Calculated properties

When MgLa2Rh4Si3 (space group P-4m2) is calculated with r²SCAN, the density of electronic states g(E) within roughly 0.4 eV on either side of the Fermi level is 0.563 states/eV per atom. When a neutral tantalum-on-aluminum antisite (Ta_Al) (next to 8 Ru) in Ta2Ru3IrAl2 (space group P4mm) (32-atom cell) is calculated with r²SCAN, the density of electronic states g(E) within roughly 0.4 eV on either side of the Fermi level is 0.583 states/eV per atom. We ran HSE06 on Ti2Ge (space group I4/mcm) and found that its density of electronic states g(E) within roughly 0.4 eV on either side of the Fermi level is 0.370 states/eV per atom. We ran PBEsol on Ti3VC2N2 (space group P4/mmm) and found that its density of electronic states g(E) within roughly 0.4 eV on either side of the Fermi level is 0.423 states/eV per atom.